m-ZrO2, vacancy-chlorine pair (V_O–Cl_O), charge -2, spin 1/2, on the O site with 4 Zr at a mean 2.21 Å and the O site with 3 Zr at a mean 2.09 Å, about C1 symmetry, nucleus: Zr with 6 O at 2.08 to 2.28 Å, 3.28 Å from the atom with the most spin by r2SCAN on HSE06 geometries (remark: not checked against measurements) -> e²qQ/h (⁹¹Zr) 19.2 MHz